Computed values

| crystal | space group | theory | unit-cell edge length a [Å] | lattice parameter c [Å] |
|---|---|---|---|---|
| ScS (scandium monosulfide) | P63/mmc, No. 194 | DFT-PBEsol | 3.550 | 6.362 |